First-principles data

Formula	Case	Method	Remark	Log10 of the rate constant of the reaction from the adsorbed state in s⁻¹ (250 °C)
amorphous SiO₂ with 4.1 OH/nm²	reaction [C2H3O2]* + Ti(NMe2)4 → NMe2* + [C2H3O2]Ti(NMe2)3 (Ti(NMe2)4 = tetrakis(dimethylamido)titanium) at a full inhibitor layer of acetic acid (bound by AcOH + OH* → C2H3O2* + H2O; 3.4 per nm²), less one molecule per cell,, in-plane cell area 1.45 nm², pressure of the gas 10 Pa	transition-state theory on ωB97M-V//r²SCAN+rVV10	not checked against measurements; an unconfirmed saddle; one patch of a glass that a learned potential made; the slab has a lower form; with estimated vibrations	1.8